First-principles data

Task: estimate the HSE06 result for the (Se_Si–Se_Si) defect complex in c-silicon (charge +1, spin 1/2, about D3d symmetry, nucleus: Si with 4 Si at 2.35 to 2.36 Å, 4.45 Å from the atom with the most spin, mean of 6 alike) (remark: probably depends on the cell's size; sensitive to the k-mesh; rough, as it's sensitive to the k-mesh; the isotropic part lacks core polarization).
Answer: A_iso(²⁹Si) -9.33 MHz and anisotropic HF interaction constant b for ²⁹Si (defined by A∥ = a + 2b) 0.05 MHz

Q: What does HSE06 give for the (Mg_Si–Mg_Si) defect complex in 4H-silicon carbide [P63mc] (4H polytype, charge -1, spin 3/2, on the hexagonal site of Si and the quasi-cubic site of Si, about C1 symmetry, nucleus: Si with 4 C at 1.81 to 1.89 Å, 3.89 Å from the atom with the most spin) (remark: the isotropic part lacks core polarization)?
A: The A_iso(²⁹Si) is 11.3 MHz and the anisotropic HF interaction constant b for ²⁹Si (defined by A∥ = a + 2b) is -0.45 MHz.

Q: What does r2SCAN on HSE06 geometries give for the (Al_Si–Al_Si) defect complex in β-silicon nitride [P63/m] (charge -1, spin 1/2, about Cs symmetry, nucleus: Si with 4 N at 1.72 to 1.73 Å, 1.73 Å from the atom with the most spin) (remark: the isotropic part lacks core polarization)?
A: The A_iso(²⁹Si) is 29.5 MHz and the anisotropic HF interaction constant b for ²⁹Si (defined by A∥ = a + 2b) is 0.36 MHz.